Computed values

We ran PBEsol on Hg2CdZn3O6 (No. 8) and found that its volume is 12.8 Å³ per atom.

We ran optPBE-vdW on a neutral vacancy on the Cu sublattice (V(Cu)) (site 3 of 3) in Cu5Rh3 (No. 166) (calculated in a cell of 32 atoms) and found that its density of states within about 0.4 eV of the Fermi level is 0.950 states/eV per atom.

We ran PBEsol on a neutral Fe vacancy in ZrFeRhGa (F-43m) (32-atom cell, from the pure elements) and found that its defect formation energy is 0.33 eV.

We ran PBEsol on a (010)-oriented surface of PtSeTe (No. 12) (film 4.0 angstroms in thickness) and found that its mean distance to the nearest neighbour is 2.465 Å, its distance between the film's outermost nuclei is 2.117 Å and its shortest distance between two atoms is 2.400 Å.

We ran rVV10 on a S dopant on a Br site (S(Br)) in ZrIBr2 (No. 63) (1 out of 16) and found that its substitution energy is -0.09 eV.

When a (110)-oriented surface of GaRhRuZr (No. 216) (film 8.8 angstroms in thickness) is calculated with HSE06, the work function is 4.05 eV.

When a (001)-oriented surface of Ca2GeS4 (No. 70) (film 11.3 angstroms in thickness) is calculated with rMS-RPBEl, the electron affinity is 3.50 eV.

We ran r²SCAN on a (0001) film of Sc4Pd2Ag (about 15 Å thick (on the ordered crystal's own axes), with Er for the outermost Sc) and found that its density of states within about 0.2 eV of the Fermi level is 1.134 states/eV per atom, its spin polarisation near the Fermi level is -30.42 % and its largest spin moment on one atom is 2.647 μB.